Simulation summary

| Crystal | Symmetry | Case | Method | d_min(Br–Ga), q = +2 [Å] | Bromine displacement from the lattice site in the +2 charge state [Å] | d_min(Br–Ga), q = 0 [Å] | Bromine displacement from the lattice site in the 0 charge state [Å] |
|---|---|---|---|---|---|---|---|
| zinc-blende GaAs | F-43m | Br on As's site | DD-RSH-CAM | 2.70 | 0.06 | 2.52 | 0.84 |